Formula; Symmetry; Case; Functional; Result
trigonal Ga2Al2PBi3; P3m1, No. 156; -; DFT (LDA); volume per atom 28.1 Å^3/atom
rock-salt TiC; Fm-3m; -1.5% uniaxial strain along [001]; DFT (LDA); lowest zone-centre optic mode frequency (negative when imaginary) 547.0 cm^-1